DFT results

| Compound | Space group | Case | Functional | Remark | Result |
|---|---|---|---|---|---|
| CaCoF5 | C2/m | - | DFT-r2SCAN | - | shortest distance from Co to its first shell of neighbours 1.829 Å; longest distance from Co to its first shell of neighbours 1.951 Å |
| Sc3Zr2Co2 | C2/m | - | DFT-r2SCAN | - | shortest distance from Co to its first shell of neighbours 2.479 Å; longest distance from Co to its first shell of neighbours 2.790 Å |
| Co2Pt3Ni2 | I4mm | +2.4% uniaxial strain along [110] | DFT-r2SCAN | doubtful: the cells may be in different spin or electronic states, so their differences needn't come from the stated change | shortest distance from Co to its first shell of neighbours 2.400 Å; mean transverse strain -1.041 % |
| Zr2CoSi2 | C2/m | - | DFT-r2SCAN | - | shortest distance from Co to its first shell of neighbours 2.256 Å; longest distance from Co to its first shell of neighbours 2.402 Å |
| Co2Cu4Al | C2/m | - | DFT-PBEsol | - | shortest distance from Co to its first shell of neighbours 2.384 Å; longest distance from Co to its first shell of neighbours 2.655 Å |